{"compound": "C16H12N2O3", "space_group": "P-1", "method": "r²SCAN+rVV10", "electrons per atom (filled shells, C 2p)": 2.7, "band centre from the valence band top (filled shells, C 2p) [eV]": -4.90, "electrons per atom (filled shells, H 1s)": 0.7, "band centre from the valence band top (filled shells, H 1s) [eV]": -5.68, "electrons per atom (filled shells, O 2p)": 4.4, "band centre from the valence band top (filled shells, O 2p) [eV]": -3.53}
{"compound": "Pd12Si7Sr2", "space_group": "P-6", "method": "r²SCAN", "volume [Å³/atom]": 16.0}
{"compound": "Bi2Br2SeTe", "space_group": "P3m1", "method": "r²SCAN+rVV10", "nearest neighbours (Bi–Se) [Å]": 2.85, "nearest neighbours (Bi–Te) [Å]": 3.01, "nearest neighbours (Bi–Br) [Å]": 3.08}
{"compound": "Ga2Mg3Sn2", "space_group": "C2/m", "method": "r²SCAN", "states at the Fermi level [per eV per atom]": 0.29}
{"compound": "CrCuK2Se4", "space_group": "Fddd", "method": "r²SCAN+rVV10", "formation energy [eV/atom]": -0.84}
{"compound": "BaGaLiN2", "space_group": "C2/m", "method": "r²SCAN", "hole mass (at 6° from a) [m_e]": 0.40, "hole mass (along b) [m_e]": 4.3, "hole mass (at 6° from the normal to the ab plane) [m_e]": 7.1}
{"compound": "CdCl5CsMn", "space_group": "C2/c", "method": "r²SCAN+U+rVV10", "field gradient Vzz (Mn) [×10²¹ V/m²]": -1.57, "field gradient's asymmetry (Mn)": 0.85, "quadrupole coupling size (Mn) [MHz]": 12.5, "highest NQR line (Mn) [MHz]": 3.39}
{"compound": "Ba2LaCr2TaO8", "space_group": "P4/mmm", "method": "r²SCAN+U", "largest spin moment within a sphere [μB]": 2.81}
{"compound": "Al4Au3La2Ru", "space_group": "P-4m2", "method": "r²SCAN", "plasma frequency [eV]": 3.48, "rms Fermi velocity [×10⁵ m/s]": 4.44, "resistivity times mean free path [×10⁻¹⁶ Ω m²]": 19.8, "lowest plasma frequency [eV]": 2.31, "highest plasma frequency [eV]": 3.94, "resistivity times mean free path along best axis [×10⁻¹⁶ Ω m²]": 15.6}
{"compound": "BNRhY", "space_group": "P4/nmm", "method": "r²SCAN", "states at the Fermi level per eV per atom of its element (Y 4d)": 0.27, "states at the Fermi level per eV per atom of its element (Rh 4d)": 0.32, "states at the Fermi level per eV per atom of its element (B 2p)": 0.27, "states at the Fermi level per eV per atom of its element (N 2p)": 0.093}
{"compound": "LaMgSc2", "space_group": "P4mm", "method": "r²SCAN", "magnetisation [T]": 0.16, "spin polarisation at Fermi level [%]": -10}
{"compound": "Bi2Rb3Te6U", "space_group": "C2/m", "method": "r²SCAN+rVV10", "volume [Å³/atom]": 38.7}
{"compound": "BaAu3In", "space_group": "Cmcm", "method": "r²SCAN", "quadrupole coupling size (In) [MHz]": 168, "highest NQR line (In) [MHz]": 27.5}
{"compound": "Cl6CuEuRb2", "space_group": "I4/mmm", "method": "r²SCAN+rVV10", "calculated band gap [eV]": 0.00}
{"compound": "Br2MoO2", "space_group": "Pmm2", "method": "r²SCAN+rVV10", "energy above hull [meV/atom]": 33, "cohesive energy [eV/atom]": 4.32, "density [g/cm³]": 3.84}
{"compound": "As4HfNi4TiZr", "space_group": "Pm", "method": "r²SCAN", "nearest neighbours (Ni–As) [Å]": 2.33, "nearest neighbours (Zr–As) [Å]": 2.60, "nearest neighbours (Ti–As) [Å]": 2.66, "nearest neighbours (Hf–As) [Å]": 2.69}